Q: What does r2SCAN+rVV10//rev-vdW-DF2 give for the reaction CH3CO* → CH3C* + O* on Mo(110) (remark: not checked against measurements)?
A: The energy change of the surface reaction, each species adsorbed on its own is -1.80 eV.

Task: estimate the DFT (r2SCAN) result for O-vacancy defect near the interface of an amorphous Y2O3 film on amorphous SiO2 (1.3 Å into the amorphous Y2O3 from interface 1, total charge +1, reaction: H in the O vacancy → the vacancy + H on a nearby anion) (remark: one path at one site in one model; not checked against measurements).
Answer: ETS − EIS 2.75 eV, ETS − EFS 0.07 eV and energy change of the reaction (products minus reactants) 2.68 eV

Task: estimate the hybrid DFT (HSE06) result for F on O's site next to interstitial H in α-quartz SiO2 (P3221) (charge +1, spin 1/2, about C1 symmetry, nucleus: Si with 3 O at 1.57 to 1.59 Å and 1 F at 1.79 Å, 1.98 Å from the atom with the most spin) (remark: this charge is never the stable one).
Answer: N↑ − N↓ in the atom's Voronoi cell 0.014 electrons, s-orbital spin population in the atom's PAW sphere -0.002 electrons, spin-up minus spin-down p occupation in the atom's PAW sphere 0.001 electrons and d-orbital spin population in the atom's PAW sphere 0.010 electrons

Q: What does DFT (r2SCAN) give for a Zn atom (neighbours O at 1.95, 1.99 and 2.18 Å; H at 1.55 Å; nearest metal Zn at 2.73 Å; 1.55 Å from the defect) at interstitial H (charge -1; as H on metal; nearest metals Zn at 1.5 Å, In at 2.2 Å, Zn at 2.5 Å, In at 2.6 Å and Zn at 2.8 Å) in amorphous In-Zn oxide (In:Zn = 1:2) (remark: not checked against measurements; a learned potential made the glass; usually not the lowest form at this charge; includes a lasting rearrangement of the glass; without the cell's charged background, about 0.2 eV higher per unit of positive charge; with the core hole its sign may differ)?
A: The Zn 1s BE shift (initial state only) vs. mean Zn BE of the defect-free film is 0.69 eV and the initial-state Zn 1s core-level shift (CLS) from the same atom's binding energy in the pristine structure is 0.17 eV.

Task: estimate the CCSD(T)//ωB97X-D3(BJ) result for gaseous AlH3(SMe2) (name: (dimethyl sulfide)trihydridoaluminium) (remark: not checked against measurements).
Answer: vertical IP 10.09 eV, adiabatic IP 8.89 eV, adiabatic electron affinity (anion is a weakly bound complex of fragments) 0.48 eV and vertical detachment energy of the anion (weakly bound fragments) 3.96 eV

Task: estimate the HISS result for interstitial O near the interface of amorphous HfO2 on amorphous In3GaZn2O8 (1.8 Å into the amorphous In3GaZn2O8 from interface 1, bonded to 1 Hf + 1 In + 1 O at charge +2, bonded to 2 Hf + 1 Zn at charge -2) (remark: one site in one model; one charge is only metastable; the glass itself may hold the carrier; its depth differs with its charge; the same calculation in HSE06 missed its lab check).
Answer: +2/+1 trap level above the valence band edge of amorphous In3GaZn2O8 -0.15 eV

Task: estimate the HISS result for a W dopant on a Hf site in ordered Hf0.5Zr0.5O2 (Pc, monoclinic) (net spin 2 μB at charge 0 and 3 μB at charge -1) (remark: such values missed their lab check).
Answer: vertical electron photoionization energy of the defect in charge state -1 2.60 eV

Q: What does HSE06 on r2SCAN geometries give for an O atom (bonded to 3 In and 1 Ga; 3.13 Å from the defect) at an O vacancy holding two H (charge +2; as one H on metal and a hydroxyl; the missing O was bonded to 2 In and 1 Zn; nearest metals In at 2.1 Å, Zn at 2.1 Å, In at 2.2 Å, Ga at 2.9 Å and Zn at 3.4 Å) in a-InGaZnO4 (cooling rate 3 K/ps) (remark: such values missed their lab check; a learned potential made the glass)?
A: The ¹⁷O C_Q is 2.19 MHz.